DFT results

[optB88-vdW//r²SCAN+rVV10] amorphous HfO₂ with 6.7 OH/nm², reaction [C5H13O2Si]* + MoCl5 → Cl* + [C5H13O2Si]MoCl4* at a full inhibitor layer of trimethoxy(propyl)silane (bound by Si(nPr)(OMe)3 + H* → SiC5H13O2* + CH4O; 2.5 per nm²), in-plane cell area 1.19 nm² (remark: not checked against measurements; an unconfirmed saddle; one patch of a glass that a learned potential made): transition-state energy (relative to the separated reactants) = 0.48 eV, activation barrier (from the adsorbed state) = 1.31 eV
[optB88-vdW//r²SCAN+rVV10] bare Ru(0001), reaction [C4H9S]* + SiH(NMe2)3 → NMe2* + [C4H9S]SiH(NMe2)2 (SiH(NMe2)3 = tris(dimethylamino)silane) at a full inhibitor layer of butanethiol (bound by BuSH → C4H9S* + ½ H2; 5.7 per nm²), 1.57 nm² cell (remark: not checked against measurements; from a constrained structure, not a true saddle): transition-state energy (relative to the separated reactants) = 5.85 eV, activation barrier (from the adsorbed state) = 6.57 eV
[optB88-vdW//r²SCAN+rVV10] bare Cu(111), reaction [CHO2]* + Ru(tmm)(CO)3 → [CHO2]Ru(tmm)(CO)2* + CO (Ru(tmm)(CO)3 = tricarbonyl(trimethylenemethane)ruthenium) at a full inhibitor layer of HCOOH (bound by HCOOH → CHO2* + ½ H2; 6.7 per nm²), less one molecule per cell,, 1.48 nm² cell (remark: not checked against measurements): transition-state energy (relative to the separated reactants) = 0.73 eV, activation barrier (from the adsorbed state) = 1.62 eV, reaction energy (from the separated reactants to the adsorbed products) = -0.04 eV, reaction energy (from the separated reactants to the separated products) = 0.73 eV